compound, symmetry, case, method, remark, "lowest resonant phonon-scattering frequency, sharp or broad, from the scattering phase shifts [THz]"
3C-silicon carbide, F-43m, "oxygen atom occupying a carbon lattice site, defect charge +1, spin magnetic moment 1 μ_B", PBEsol (partly with r²SCAN force constants) + T-matrix, not checked against measurements; the defect's scattering is probably a little low; a charged defect's resonance can depend on the cell's size; leaves out scattering by the defect's spin or reorientation, 5.6